Formula  Method  Depth of the self-trapped electron's level [eV]  Electron self-trapping energy [eV]  Self-trapping energy of an electron on a metal or metalloid [eV]
LBO (LiB3O5)  r²SCAN  4.08  1.62  1.62